Calculated properties

r2SCAN+rVV10 gives α-cristobalite SiO2(101) with 4.9 F per nm², after adsorbing 3.7 HF per nm² (1.63 nm² cell) (remark: a rebuilt layer, which a real surface needn't reach; from a provisional projection) a mean ICOHP of the intact back bonds to Si before the modification (surface O bonded to 1 H of the added atoms) of -9.09 eV and a mean ICOHP of the intact back bonds to Si after the modification (surface O bonded to 1 H of the added atoms) of -9.44 eV. r2SCAN+rVV10 gives a rearranged form of amorphous Si3N4 with NH2 and NH, after adsorbing 6.9 HCl per nm² (1.16 nm² cell) (remark: a rebuilt layer, which a real surface needn't reach; from a provisional projection; one patch of a glass that a learned potential made) a mean ICOHP of the intact back bonds to Si before the modification (lifted surface N bonded to 1 H of the added atoms) of -7.52 eV and a mean ICOHP of the intact back bonds to Si after the modification (lifted surface N bonded to 1 H of the added atoms) of -8.58 eV.